We ran r2SCAN+rVV10 on ZnTe [Cmcm] and found that its total magnetic moment per atom is 0.00 μ_B/atom.
We ran r2SCAN+rVV10 on tetragonal Cs₂PdI₂Br₄ [I4/mmm] and found that its total magnetic moment per atom is 0.00 μ_B/atom.